When trigonal NbSTe (#156) (in the VSTe lattice) is calculated with r²SCAN+rVV10, the wavenumber of the lowest-lying optical phonon at the Brillouin zone centre (negative if imaginary) is 24.00 1/cm.

We ran PET-MAD-S 1.6 (machine-learned potential) on monoclinic Li2ScBiTe4 (#10) and found that its wavenumber of the lowest-lying optical phonon at the Brillouin zone centre (negative if imaginary) is 30.26 1/cm.

We ran r²SCAN+D3(BJ) on monoclinic C2H6Zn (#14) (at 0.5 gigapascals) and found that its wavenumber of the lowest-lying optical phonon at the Brillouin zone centre (negative if imaginary) is 57.13 1/cm.

When orthorhombic LuY2N3 (#44) is calculated with PBEsol, the wavenumber of the lowest-lying optical phonon at the Brillouin zone centre (negative if imaginary) is 115.2 1/cm, the one-third of the trace of the high-frequency dielectric tensor is 6.678 and the long-wavelength index of refraction (isotropic average) is 2.584.